Simulation summary

interstitial O in amorphous InGaZnO4 (cooled at 3 K/ps), at a site where it rests at charge 0 as a peroxide ion, with O bonded to Ga at 1.93 Å, Ga at 1.94 Å, and O bonded to In at 2.25 Å, Zn at 2.38 Å; DD-PBE0 (remark: a learned potential made the glass; not checked against measurements, and a related check on crystals missed; a single hole may be bound too weakly; one site in one model); charge-state transition level (-1/0) under the CBM 0.92 eV; charge-state transition level (-2/-1) under the CBM 1.50 eV; charge-state transition level (-1/0) referenced to the VBM 2.58 eV; charge-state transition level (-2/-1) referenced to the VBM 2.00 eV